Computed values

We ran DFT-r2SCAN on a (112)-oriented orthorhombic TaFeP surface [Pnma, #62] (no spin) and found that its work function φ is 4.40 eV.

We ran DFT-r2SCAN on the (150) surface of NbMoB [Cmcm] and found that its work function φ is 4.52 eV.

When a (01-15)-oriented rhombohedral Ge3Te4 surface [R-3m, #166] is calculated with r²SCAN+D4, the work function φ is 4.60 eV.

When a (110)-oriented tetragonal trivanadium heptaoxide surface [I4/mmm, #139] is calculated with DFT-r2SCAN, the work function φ is 5.50 eV.

We ran DFT-r2SCAN on a (103)-oriented tetragonal thorium disilicide surface [I4_1/amd, #141] and found that its work function φ is 3.95 eV.

When a (105)-oriented tetragonal ZrPt2In7 surface [I4/mmm, #139] is calculated with DFT-r2SCAN, the work function φ is 4.15 eV.

When a (130)-oriented orthorhombic Hf3PN surface [Cmcm, #63] is calculated with DFT-r2SCAN, the work function φ is 3.53 eV.

We ran r²SCAN+rVV10 on the (081) surface of YOsB4 [Pbam] and found that its work function φ is 4.23 eV.

When a (111)-oriented cubic Fe3In surface [Pm-3m, #221] is calculated with DFT-r2SCAN, the work function φ is 4.58 eV.

We ran r²SCAN+rVV10 on a (010)-oriented orthorhombic Sc2CoAgSn2 surface [Pmc2_1, #26] and found that its work function φ is 3.70 eV.

When a (100)-oriented monoclinic FeTaSe3 surface [P2_1/m, #11] is calculated with r²SCAN+rVV10, the work function φ is 5.29 eV.

When a (311)-oriented monoclinic Nb2NiSi2 surface [C2/m, #12] (no spin) is calculated with DFT-r2SCAN, the work function φ is 4.26 eV.

When a (221)-oriented tetragonal HfZn2Al surface [P4/mmm, #123] is calculated with DFT-PBEsol, the work function φ is 4.18 eV.

When a (111)-oriented orthorhombic BaPd2Zn2 surface [Fddd, #70] is calculated with DFT-r2SCAN, the work function φ is 2.39 eV.

We ran r²SCAN+rVV10 on a (110)-oriented cubic Mn2VGe surface [Fm-3m, #225] and found that its work function φ is 4.51 eV.

When a (11-21)-oriented hexagonal ScBe5 surface [P6/mmm, #191] is calculated with DFT-r2SCAN, the work function φ is 4.39 eV.